Computed values

## AmI2 in P21/c
HSE results
maximum atom-resolved spin moment: 6.917 Bohr magnetons

## RhMnNi2Se8 in #12, pressurized to 2 GPa
HSE results
remark: not the ground state
calculated energy band gap: 0.00 eV

## ordered Zn0.25Hg0.75P2 in #12, +1.5% biaxial strain in (100), no Poisson relaxation
MS-PBEl results
remark: doubtful: a control may not isolate what it is meant to, or may not be quite as described
electronic DOS in a window of about ±0.4 eV centered on the Fermi energy: 0.156 states/eV per atom

## Nb4B2GeSe in #187, in the Nb4B2SnSe lattice
optB86b-vdW results
electronic DOS in a window of about ±0.2 eV centered on the Fermi energy: 0.407 states/eV per atom

## ZrNbSiGe in #47, -1% (100) biaxial strain
r²SCAN results
V/N: 17.3 Å³ per atom

## MnFeCo2Ni4 in #25
PET-OMat-S (machine-learned potential) results
lowest zone-centre optic mode frequency (negative when imaginary): 152.6 cm⁻¹

## Mn8Cr in I4/mmm, on the lattice of V8Cr
r²SCAN results
remark: doubtful
magnetization M: 2.62 μB/atom

## In4AgAl3 in #123
vdW-DF3-opt1 results
V/N: 21.1 Å³ per atom